Calculated properties

At the transition-state theory on PBEsol level, a single Rh adatom at an A-type step on Rh(111) with W in every other edge site (remark: the same calculation in r2SCAN+rVV10 missed its lab check on barriers; the added element's arrangement is assumed) shows a hopping rate per path along the step edge, at its foot, at 25 °C of 9.6e-08 s⁻¹, a hopping rate per path along the step edge, at its foot, at 100 °C of 0.00085 s⁻¹, a hopping rate per path along the step edge, at its foot, at 250 °C of 27 s⁻¹ and a hopping rate per path along the step edge, at its foot, at 400 °C of 8400 s⁻¹.

According to transition-state theory on RPBE with r2SCAN+rVV10's prefactor, a single Mo adatom at a close-packed step, with Ge in every second site of its edge, of Mo(110) (remark: the same calculation in r2SCAN+rVV10 missed its lab check on barriers; the adatom is metastable, as it's lower once it enters or rearranges the surface; the added element's arrangement is assumed) has a hopping rate per path along the step edge, at its foot, at 25 °C of 42 s⁻¹, a hopping rate per path along the step edge, at its foot, at 100 °C of 6300 s⁻¹, a hopping rate per path along the step edge, at its foot, at 250 °C of 1.9e+06 s⁻¹ and a hopping rate per path along the step edge, at its foot, at 400 °C of 4.6e+07 s⁻¹.

According to transition-state theory on r2SCAN+rVV10, a single Ir adatom at an A-type step on Ir(111) with Al in every other edge site (remark: this method missed its lab check on barriers; the adatom is metastable, as it's lower once it enters or rearranges the surface; the added element's arrangement is assumed) has a hopping rate per path along the step edge, at its foot, at 25 °C of 7.1e-10 s⁻¹, a hopping rate per path along the step edge, at its foot, at 100 °C of 1.5e-05 s⁻¹, a hopping rate per path along the step edge, at its foot, at 250 °C of 1.3 s⁻¹ and a hopping rate per path along the step edge, at its foot, at 400 °C of 730 s⁻¹.

At the transition-state theory on RPBE with PBEsol's prefactor level, an isolated Ir adatom at a close-packed step edge of Ta(110) (remark: the same calculation in r2SCAN+rVV10 missed its lab check on barriers) shows a hopping rate per path along the step edge, at its foot, at 25 °C of 21 s⁻¹, a hopping rate per path along the step edge, at its foot, at 100 °C of 3200 s⁻¹, a hopping rate per path along the step edge, at its foot, at 250 °C of 980000 s⁻¹ and a hopping rate per path along the step edge, at its foot, at 400 °C of 2.4e+07 s⁻¹.

At the transition-state theory on PBEsol with r2SCAN+rVV10's prefactor level, an isolated Mn adatom at a close-packed step edge of Cu(100) (remark: the same calculation in r2SCAN+rVV10 missed its lab check on barriers) shows a hopping rate per path along the step edge, at its foot, at 25 °C of 9.1e+06 s⁻¹, a hopping rate per path along the step edge, at its foot, at 100 °C of 1.2e+08 s⁻¹, a hopping rate per path along the step edge, at its foot, at 250 °C of 2.2e+09 s⁻¹ and a hopping rate per path along the step edge, at its foot, at 400 °C of 1.1e+10 s⁻¹.

At the transition-state theory on r2SCAN+rVV10 with RPBE's prefactor level, a single Ni adatom at a B step (with a triangular microfacet) of Ni(111) (remark: this method missed its lab check on barriers) shows a hopping rate per path along the step edge, at its foot, at 25 °C of 200000 s⁻¹, a hopping rate per path along the step edge, at its foot, at 100 °C of 5.1e+06 s⁻¹, a hopping rate per path along the step edge, at its foot, at 250 °C of 2e+08 s⁻¹ and a hopping rate per path along the step edge, at its foot, at 400 °C of 1.6e+09 s⁻¹.

According to transition-state theory on r2SCAN+rVV10, Au/Au(111), single adatom at an A-type step (remark: this method missed its lab check on barriers) has a hopping rate per path along the step edge, at its foot, at 25 °C of 14000 s⁻¹, a hopping rate per path along the step edge, at its foot, at 100 °C of 650000 s⁻¹, a hopping rate per path along the step edge, at its foot, at 250 °C of 5.1e+07 s⁻¹ and a hopping rate per path along the step edge, at its foot, at 400 °C of 5.7e+08 s⁻¹.

At the transition-state theory on RPBE level, a single Ru adatom at a close-packed step of fcc Co(100) (remark: the same calculation in r2SCAN+rVV10 missed its lab check on barriers; the adatom is metastable, as it's lower once it enters or rearranges the surface) shows a hopping rate per path along the step edge, at its foot, at 25 °C of 1.3e+07 s⁻¹, a hopping rate per path along the step edge, at its foot, at 100 °C of 1.6e+08 s⁻¹, a hopping rate per path along the step edge, at its foot, at 250 °C of 2.5e+09 s⁻¹ and a hopping rate per path along the step edge, at its foot, at 400 °C of 1.2e+10 s⁻¹.

According to transition-state theory on RPBE with r2SCAN+rVV10's prefactor, a single W adatom at a close-packed step of W(110) (remark: the same calculation in r2SCAN+rVV10 missed its lab check on barriers) has a hopping rate per path along the step edge, at its foot, at 25 °C of 0.011 s⁻¹, a hopping rate per path along the step edge, at its foot, at 100 °C of 8.1 s⁻¹, a hopping rate per path along the step edge, at its foot, at 250 °C of 16000 s⁻¹ and a hopping rate per path along the step edge, at its foot, at 400 °C of 1e+06 s⁻¹.

According to transition-state theory on PBEsol, a single Ru adatom at a B step (with a triangular microfacet), with Ag in every third site of its edge, of Ru(0001) (remark: the same calculation in r2SCAN+rVV10 missed its lab check on barriers; the adatom is metastable, as it's lower once it enters or rearranges the surface; functionals disagree on its spin; the added element's arrangement is assumed) has a hopping rate per path along the step edge, at its foot, at 25 °C of 2.8e-07 s⁻¹, a hopping rate per path along the step edge, at its foot, at 100 °C of 0.0017 s⁻¹, a hopping rate per path along the step edge, at its foot, at 250 °C of 35 s⁻¹ and a hopping rate per path along the step edge, at its foot, at 400 °C of 8600 s⁻¹.

According to transition-state theory on PBEsol, the Al monomer at an A step (square microfacet) on Pt(111) (remark: the same calculation in r2SCAN+rVV10 missed its lab check on barriers) has a hopping rate per path along the step edge, at its foot, at 25 °C of 0.21 s⁻¹, a hopping rate per path along the step edge, at its foot, at 100 °C of 110 s⁻¹, a hopping rate per path along the step edge, at its foot, at 250 °C of 140000 s⁻¹ and a hopping rate per path along the step edge, at its foot, at 400 °C of 7.4e+06 s⁻¹.